* Tm5Si3C [P63/mcm]: DFT-r2SCAN shortest Tm–C bond length 2.42 Å, shortest Tm–Si bond length 2.95 Å